Computed values

Task: estimate the r2SCAN result for Sr2MgSbO6 (Fm-3m).
Answer: Curie temperature 119 K, mean field temperature 180 K, Curie Weiss temperature 180 K and magnon bandwidth 808 meV

Task: estimate the r2SCAN result for LaAg6F12 (R-3).
Answer: Curie temperature 38 K, mean field temperature 199 K, Curie Weiss temperature 199 K and magnon bandwidth 413 meV

Task: estimate the r2SCAN result for Ti3Mo3Ga2 (R32).
Answer: Curie temperature 30 K, mean field temperature 38 K, Curie Weiss temperature 38 K and magnon bandwidth 167 meV

Task: estimate the r2SCAN result for Rb4PaO5 (I4).
Answer: Curie temperature 26 K, mean field temperature 168 K, Curie Weiss temperature 167 K and magnon bandwidth 682 meV

Q: What does r2SCAN give for V4O9 (Pnma)?
A: The Curie temperature is 197 K, the mean field temperature is 392 K, the Curie Weiss temperature is 355 K and the magnon bandwidth is 607 meV.

Task: estimate the r2SCAN result for W2Cr3Fe (R-3m).
Answer: Curie temperature 337 K, mean field temperature 477 K, Curie Weiss temperature 477 K and magnon bandwidth 154 meV

Q: What does r2SCAN+U give for Na2NiAlO4 (P2/m)?
A: The Curie temperature is 53 K, the mean field temperature is 77 K, the Curie Weiss temperature is 77 K, the magnon bandwidth is 77 meV, the spin wave stiffness is 101 meV Å² and the exchange stiffness is 0.52 pJ/m.

Q: What does r2SCAN+U give for MnVO4 (Pc)?
A: The Curie temperature is 93 K, the mean field temperature is 123 K, the Curie Weiss temperature is 123 K, the magnon bandwidth is 26 meV, the spin wave stiffness is 47 meV Å² and the exchange stiffness is 1.2 pJ/m.

Q: What does r2SCAN+U give for YMnCrO6 (P-31c)?
A: The Curie temperature is 144 K, the mean field temperature is 219 K, the Curie Weiss temperature is 121 K, the magnon bandwidth is 143 meV, the spin wave stiffness is 109 meV Å² and the exchange stiffness is 1.7 pJ/m.

Q: What does r2SCAN+U give for Na2MgMn2O6 (C2/m)?
A: The Curie temperature is 26 K, the mean field temperature is 66 K, the Curie Weiss temperature is 66 K and the magnon bandwidth is 19 meV.

Q: What does r2SCAN+U give for MgCoO(PO4) (P-1)?
A: The Curie temperature is 168 K, the mean field temperature is 846 K, the Curie Weiss temperature is -887 K and the magnon bandwidth is 108 meV.

Q: What does r2SCAN+U give for Y4CoCr3O12 (P-1)?
A: The Curie temperature is 165 K, the mean field temperature is 208 K, the Curie Weiss temperature is 22 K, the magnon bandwidth is 64 meV, the spin wave stiffness is 428 meV Å² and the exchange stiffness is 2.4 pJ/m.

Q: What does r2SCAN give for FeNiGa2 (P4/mmm)?
A: The Curie temperature is 812 K, the mean field temperature is 1350 K, the Curie Weiss temperature is 1350 K and the magnon bandwidth is 683 meV.

Q: What does r2SCAN give for TiCrFeAl (F-43m)?
A: The Curie temperature is 1350 K, the mean field temperature is 1640 K, the Curie Weiss temperature is 1640 K, the magnon bandwidth is 375 meV, the spin wave stiffness is 955 meV Å² and the exchange stiffness is 22 pJ/m.

Task: estimate the r2SCAN+U result for NbVF6 (P-1).
Answer: Curie temperature 45 K, mean field temperature 70 K, Curie Weiss temperature 38 K, magnon bandwidth 53 meV, spin wave stiffness 33 meV Å² and exchange stiffness 0.46 pJ/m

Q: What does r2SCAN give for CaGe2NbO7 (C2)?
A: The Curie temperature is 16 K, the mean field temperature is 21 K, the Curie Weiss temperature is 21 K, the magnon bandwidth is 17 meV, the spin wave stiffness is 54 meV Å² and the exchange stiffness is 0.15 pJ/m.